RbMgH2F (P4/mmm, tetragonal) by r2SCAN shifted to the HSE06 gap → onset of direct absorption at 1 per μm 5.13 eV, computed onset above band gap 1.29 eV, onset of direct absorption at 10 per μm 5.99 eV, direct absorption at 589 nm 0.00 per μm, efficiency of an ideal solar cell 0.5 μm thick by direct absorption 0.0 %
Cs3Lu2Cl9 (cesium lutetium chloride) (R-3c, rhombohedral) by r2SCAN+rVV10 shifted to the HSE06 gap → onset of direct absorption at 1 per μm 6.65 eV, computed onset above band gap 0.14 eV, onset of direct absorption at 10 per μm 6.74 eV, direct absorption at 589 nm 0.00 per μm, efficiency of an ideal solar cell 0.5 μm thick by direct absorption 0.0 %
YInWO6 (yttrium indium tungsten oxide) (P42nm, tetragonal) by r2SCAN shifted to the HSE06 gap → onset of direct absorption at 1 per μm 4.27 eV, computed onset above band gap 0.40 eV, onset of direct absorption at 10 per μm 4.82 eV, direct absorption at 589 nm 0.00 per μm, efficiency of an ideal solar cell 0.5 μm thick by direct absorption 0.0 %
SmYO2S (P3m1, trigonal) by r2SCAN shifted to the HSE06 gap (remark: 4f levels left out) → onset of direct absorption at 1 per μm 4.77 eV, computed onset above band gap 0.71 eV, onset of direct absorption at 10 per μm 5.36 eV, direct absorption at 589 nm 0.00 per μm, efficiency of an ideal solar cell 0.5 μm thick by direct absorption 0.0 %
RbTlCdCl6 (rubidium thallium cadmium chloride) (P312, trigonal) by r2SCAN+rVV10 shifted to the HSE06 gap → onset of direct absorption at 1 per μm 3.88 eV, computed onset above band gap 0.21 eV, onset of direct absorption at 10 per μm 4.22 eV, direct absorption at 589 nm 0.00 per μm, efficiency of an ideal solar cell 0.5 μm thick by direct absorption 0.2 %
AgTeO3 (P21/m, monoclinic) by r2SCAN shifted to the HSE06 gap → onset of direct absorption at 1 per μm 3.01 eV, computed onset above band gap 0.32 eV, onset of direct absorption at 10 per μm 3.49 eV, direct absorption at 589 nm 0.00 per μm, efficiency of an ideal solar cell 0.5 μm thick by direct absorption 4.4 %
RbTbGeBr6 (P312, trigonal) by r2SCAN+rVV10 shifted to the HSE06 gap (remark: 4f levels left out) → onset of direct absorption at 1 per μm 4.34 eV, computed onset above band gap 0.00 eV, onset of direct absorption at 10 per μm 4.42 eV, direct absorption at 589 nm 0.00 per μm, efficiency of an ideal solar cell 0.5 μm thick by direct absorption 0.0 %
Cs4Pr3DyS8 (R-3m) by r2SCAN+rVV10 shifted to the HSE06 gap (remark: 4f levels left out) → onset of direct absorption at 1 per μm 3.33 eV, computed onset above band gap 0.36 eV, onset of direct absorption at 10 per μm 3.54 eV, direct absorption at 589 nm 0.00 per μm, efficiency of an ideal solar cell 0.5 μm thick by direct absorption 2.0 %
Mn3GeCl8 (R-3m) by r2SCAN+U+rVV10 shifted to the HSE06 gap → onset of direct absorption at 1 per μm 4.63 eV, computed onset above band gap 0.29 eV, onset of direct absorption at 10 per μm 4.79 eV, direct absorption at 589 nm 0.00 per μm, efficiency of an ideal solar cell 0.5 μm thick by direct absorption 0.0 %
SOF2 (P21/c) by r2SCAN+rVV10 shifted to the HSE06 gap → onset of direct absorption at 1 per μm 7.03 eV, computed onset above band gap 0.12 eV, onset of direct absorption at 10 per μm 7.13 eV, direct absorption at 589 nm 0.00 per μm, efficiency of an ideal solar cell 0.5 μm thick by direct absorption 0.0 %
taaffeite (Mg3BeAl8O16) by r2SCAN shifted to the HSE06 gap → onset of direct absorption at 1 per μm 7.30 eV, computed onset above band gap 0.03 eV, onset of direct absorption at 10 per μm 7.96 eV, direct absorption at 589 nm 0.00 per μm, efficiency of an ideal solar cell 0.5 μm thick by direct absorption 0.0 %
YPuBr6 (C2) by r2SCAN+rVV10 shifted to the HSE06 gap → onset of direct absorption at 1 per μm 5.22 eV, computed onset above band gap 1.76 eV, onset of direct absorption at 10 per μm 5.55 eV, direct absorption at 589 nm 0.00 per μm, efficiency of an ideal solar cell 0.5 μm thick by direct absorption 0.2 %
K2NHS2O7 (P21/c, monoclinic) by r2SCAN shifted to the HSE06 gap → onset of direct absorption at 1 per μm 7.62 eV, computed onset above band gap 0.28 eV, onset of direct absorption at 10 per μm 8.81 eV, direct absorption at 589 nm 0.00 per μm, efficiency of an ideal solar cell 0.5 μm thick by direct absorption 0.0 %
SrLa2TeO7 (P21/c, monoclinic) by r2SCAN shifted to the HSE06 gap → onset of direct absorption at 1 per μm 5.15 eV, computed onset above band gap 0.34 eV, onset of direct absorption at 10 per μm 5.78 eV, direct absorption at 589 nm 0.00 per μm, efficiency of an ideal solar cell 0.5 μm thick by direct absorption 0.0 %
C6H17Cl3GeO2P2 (P-1, triclinic) by r2SCAN+rVV10 shifted to the HSE06 gap → onset of direct absorption at 1 per μm 4.67 eV, computed onset above band gap 0.03 eV, onset of direct absorption at 10 per μm 4.67 eV, direct absorption at 589 nm 0.00 per μm, efficiency of an ideal solar cell 0.5 μm thick by direct absorption 0.0 %
NaIrTl2H6 (sodium iridium thallium hydride) (P-3m1, trigonal) by r2SCAN shifted to the HSE06 gap → onset of direct absorption at 1 per μm 3.17 eV, computed onset above band gap 0.39 eV, onset of direct absorption at 10 per μm 3.39 eV, direct absorption at 589 nm 0.00 per μm, efficiency of an ideal solar cell 0.5 μm thick by direct absorption 2.5 %